At the rev-vdW-DF2 level, C5Si3TiW [P3m1] (remark: doubtful: the cell's symmetry or starting geometry may have kept it from a lower structure) shows a DOS within ~0.4 eV of E_F of 0.308 states/eV per atom.

According to HSE06, a neutral Cu-site vacancy in Cu4ZnZr [F-43m] (24-atom cell) has a DOS within ~0.4 eV of E_F of 0.294 states/eV per atom.

At the HSE06 level, a Hf atom occupying a Zr lattice site in InSSeZr [R3m] (1 in 7) (remark: doubtful: the cells may differ in a second way, such as a distortion that only some of them made, so their differences needn't come from the stated change) shows a DOS within ~0.4 eV of E_F of 0.354 states/eV per atom.

According to r2SCAN, Ga2Mg4N [I41/amd] has a DOS within ~0.4 eV of E_F of 0.140 states/eV per atom.

At the vdW-DF-cx level, AuCu2Ti [Fm-3m] shows a DOS within ~0.4 eV of E_F of 0.621 states/eV per atom, a Hill shear modulus of 51.14 GPa, a Hill Young's modulus E_H of 139.5 GPa and a polycrystalline Poisson's ratio ν (Hill average) of 0.364.

According to TASK, NSnTi3 [Cmcm] has a DOS within ~0.4 eV of E_F of 0.558 states/eV per atom.

According to PBEsol, Zr7As4 [P-1] has a DOS within ~0.4 eV of E_F of 0.705 states/eV per atom.

According to MS-B86bl, an Al atom occupying a Ga lattice site (6-fold site) in BaGa3Ir2 [Cmcm] (1 in 12) has a DOS within ~0.4 eV of E_F of 0.424 states/eV per atom.

According to optB86b-vdW, an Au atom occupying a Pd lattice site (site 1 of 2) in Ni3Ti-type Pd3Ti (1 in 36) has a DOS within ~0.4 eV of E_F of 0.598 states/eV per atom.

According to HSE06, a neutral W-site vacancy in C2CrNb2W [P4mm] (24-atom cell) has a DOS within ~0.4 eV of E_F of 0.343 states/eV per atom.

At the vdW-DF-cx level, InLaMg2Si [I4mm] shows a DOS within ~0.4 eV of E_F of 0.487 states/eV per atom.

At the r2SCAN level, Al3PtTi2 [P63/mmc] shows a DOS within ~0.4 eV of E_F of 0.550 states/eV per atom, a spin polarization near the Fermi level of -20.65 % and a highest spin magnetic moment among all atomic sites of 0.857 μB.

According to r2SCAN+rVV10, HfTa2NbC4 [R3m] has a DOS within ~0.4 eV of E_F of 0.288 states/eV per atom.

At the vdW-DF3-opt1 level, neutral C in an interstitial position in BaGeIn [P3m1] (27-atom cell) shows a DOS within ~0.4 eV of E_F of 0.413 states/eV per atom.

At the r2SCAN-L level, Cu8SiGe [P4/m] shows a DOS within ~0.4 eV of E_F of 0.266 states/eV per atom and an energy relative to the composition-weighted average of Cu4Ge and Cu4Si in their C2/m forms of 1.027 meV/atom.

At the HSE12s level, a neutral Ca-site vacancy (next to 3 Ca, 1 La and 12 Zn) in Ca3LaZn8 [P3] (36-atom cell) shows a DOS within ~0.4 eV of E_F of 0.407 states/eV per atom.